{"compound": "CH3CH(C)NC(CH3)N adsorbed on Co(0001)", "method": "rev-vdW-DF2", "net Bader charge on the adsorbate [e]": -1.05, "work function change on adsorption (one adsorbate per 0.85 nm²) [eV]": -0.37, "highest harmonic wavenumber of the adsorbate [cm-1]": 3059}
{"compound": "CH₃CHCHCH₂ adsorbed on the Rh(211) surface", "method": "rev-vdW-DF2", "net Bader charge on the adsorbate [e]": -0.06, "work function change on adsorption (one adsorbate per 1.07 nm²) [eV]": -0.68, "highest harmonic wavenumber of the adsorbate [cm-1]": 3055}
{"compound": "H adatom on the Mo(110) surface with an initial Br areal density of 5.3 nm⁻²", "system": "1.12 nm² cell", "method": "rev-vdW-DF2", "net Bader charge on the adsorbate [e]": -0.41, "work function change on adsorption [eV]": 0.00, "highest harmonic wavenumber of the adsorbate [cm-1]": 1372}
{"compound": "Ir(cyclo[CH2CHCHCHCHCH])(MeCp) adsorbed on Ir(111)", "method": "rev-vdW-DF2", "net Bader charge on the adsorbate [e]": -0.19, "work function change on adsorption (one adsorbate per 1.61 nm²) [eV]": -1.29, "highest harmonic wavenumber of the adsorbate [cm-1]": 3024}
{"compound": "SiClF₂/RhSi(011) (MnP-type, Si-terminated, axes b < a < c)", "method": "rev-vdW-DF2", "remark": "some starts fell apart, so it may be short-lived", "net Bader charge on the adsorbate [e]": -0.12, "work function change on adsorption (one adsorbate per 1.58 nm²) [eV]": 0.17, "highest harmonic wavenumber of the adsorbate [cm-1]": 845}
{"compound": "(3-aminopropyl)triethoxysilane adsorbed on bare Cu(111)", "system": "coverage 0.67 per nm², intact", "method": "r2SCAN+rVV10", "net Bader charge on the adsorbate [e]": 0.00, "work function change on adsorption [eV]": -1.05}
{"compound": "CH₂CH/γ-TiAl(110) (Al-terminated)", "method": "rev-vdW-DF2", "net Bader charge on the adsorbate [e]": -1.82, "work function change on adsorption (one adsorbate per 1.37 nm²) [eV]": -0.08, "highest harmonic wavenumber of the adsorbate [cm-1]": 3040}
{"compound": "Mo/N-terminated β-Mo₂N(001) with adsorbed Mo(HBr)NBr", "method": "rev-vdW-DF2", "remark": "some starts fell apart, so it may be short-lived", "net Bader charge on the adsorbate [e]": -0.82, "work function change on adsorption (one adsorbate per 1.08 nm²) [eV]": -0.32, "highest harmonic wavenumber of the adsorbate [cm-1]": 2047}
{"compound": "WF6 adsorbed on fluorinated monoclinic ZrO2(-111), with 18.0 F per nm²", "system": "coverage 0.75 per nm², intact", "method": "r2SCAN+rVV10", "remark": "the surface is metastable, as it has a lower form", "net Bader charge on the adsorbate [e]": 0.02, "vacuum level shift on adsorption [eV]": -0.56}
{"compound": "SiBr₄/TiN(100) adsorption system with a bare substrate", "system": "coverage 0.86 per nm², intact", "method": "r2SCAN+rVV10", "remark": "partly dissociated, with a bond stretched by over 18%; at best metastable, as a reacted form is lower in r2SCAN+rVV10", "net Bader charge on the adsorbate [e]": -0.98, "work function change on adsorption [eV]": 1.88}
{"compound": "dicobalt hexacarbonyl tert-butylacetylene adsorbed on amorphous SiO2 with 4.1 Si-CH3 per nm²", "system": "coverage 0.69 per nm², intact", "method": "r2SCAN+rVV10", "remark": "one small patch, and a learned potential made the glass", "net Bader charge on the adsorbate [e]": -0.01, "vacuum level shift on adsorption [eV]": 0.43}
{"compound": "Hf(NEtMe)4 adsorbed on bare β-Ga2O3(010)", "system": "coverage 0.49 per nm², intact", "method": "r2SCAN+rVV10", "remark": "partly dissociated, with a bond stretched by over 18%; the surface is metastable, as it has a lower form; a bond of the surface opens", "net Bader charge on the adsorbate [e]": 0.45, "vacuum level shift on adsorption [eV]": -1.18}
{"compound": "HF adsorbate on the clean (111) surface of palladium", "system": "coverage 0.95 per nm², intact", "method": "r2SCAN+rVV10", "net Bader charge on the adsorbate [e]": -0.06, "work function change on adsorption [eV]": 0.33}
{"compound": "W(NtBu)2(NMe2)2 adsorbed on fluorinated monoclinic HfO2(-111), with 18.3 F per nm²", "system": "coverage 0.57 per nm², intact", "method": "r2SCAN+rVV10", "remark": "the surface is metastable, as it has a lower form; a bond of the surface opens", "net Bader charge on the adsorbate [e]": 0.36, "vacuum level shift on adsorption [eV]": -2.45}
{"compound": "Cr(CO)₆ adsorbed on silicon (100)-(2×1) with one OH and one H on every dimer, the OH groups lined up on the same side of the row", "system": "coverage 0.85 per nm², intact", "method": "r2SCAN+rVV10", "remark": "the clean slab may have lower forms; some Bader basins are ill defined", "net Bader charge on the adsorbate [e]": -0.04}
{"compound": "CH2C(C)CH adsorbed on Ru(10-11)", "method": "rev-vdW-DF2", "net Bader charge on the adsorbate [e]": -0.96, "work function change on adsorption (one adsorbate per 0.93 nm²) [eV]": -0.42, "highest harmonic wavenumber of the adsorbate [cm-1]": 3098}